Computed values

Formula	Symmetry	Case	Functional	Result
rock-salt barium monotelluride(1 1 0) slab	Fm-3m	terminated by BaTe over BaTe	r2SCAN+rVV10	outer atoms move out from slab middle (Ba) -0.17 Å; outer atoms move out from slab middle (Te) -0.02 Å
GdNiO3	Pnma	(121) surface, ending in O over 4 O and Gd	r²SCAN	outer atoms move out from slab middle (O) -0.79 Å
Zr5CN4(10-110) slab	R-3m	terminated by Zr5CN4 over Zr5CN4	r²SCAN	outer atoms move out from slab middle (N) 0.02 Å; outer atoms move out from slab middle (C) 0.06 Å
Ag2CdSnTe4(0 0 1) slab	I-42m	terminated by half a plane of Ag over 2 Te	r2SCAN+rVV10	outer atoms move out from slab middle (Ag) -1.40 Å
Dy2Be2GeO7(1 0 1) slab	P-42_1m	terminated by BeO (out of BeO2) over O (out of BeO2) and DyO	r²SCAN	outer atoms move out from slab middle (O) 0.05 Å; outer atoms move out from slab middle (Be) -0.15 Å
pentavanadium trisilicide (V5Si3)	P6_3/mcm	(10-10) facet, terminated by Si over V	r²SCAN	outer atoms move out from slab middle (Si) 0.03 Å
HfAu3(0 0 1) slab	Pmmn	terminated by 2 Au over HfAu	r²SCAN	outer atoms move out from slab middle (Au) -0.06 Å
FeB-type YbCu(1 0 0) slab	-	terminated by Yb over Cu	r²SCAN	outer atoms move out from slab middle (Yb) -0.13 Å
WAl5(11-20) slab	P6_322	terminated by 3 Al over W2Al4	r²SCAN	outer atoms move out from slab middle (Al) -0.01 Å
thallium antimony ditelluride (TlSbTe2)	R-3m	(0001) facet, terminated by half a plane of Tl over Te	r2SCAN+rVV10	outer atoms move out from slab middle (Tl) -0.28 Å
Ba4B2ON4(1 0 0) slab	Cmce	terminated by Ba over BN2	r²SCAN	outer atoms move out from slab middle (Ba) -0.12 Å
RbTbSe2(10-11) slab	R-3m	terminated by half a plane of Rb over Se	r2SCAN+rVV10	outer atoms move out from slab middle (Rb) 0.21 Å
GdRh3B2	P6/mmm	(0001) surface, ending in half a plane of Rh over GdB2	r²SCAN	outer atoms move out from slab middle (Rh) -0.34 Å
Pb2NbO2(SeO3)2Cl(0 0 1) slab	P2_1	terminated by Cl over Pb and O	r²SCAN	outer atoms move out from slab middle (Cl) -0.40 Å
Ba3MoN3(10-11) slab	P6_3/m	terminated by Ba over Ba and N	r2SCAN+rVV10	outer atoms move out from slab middle (Ba) -0.17 Å
Ba3CaBi2O9(10-10) slab	P-3m1	terminated by half a plane of O over BaBiO, 2 O and BaCaO	r²SCAN	outer atoms move out from slab middle (O) -0.44 Å